Calculated properties

Calculations on YWN3 (space group R3c, rhombohedral) (under uniaxial strain of -1% in the [11-20] direction) with r2SCAN yield a static dielectric constant κ of 69.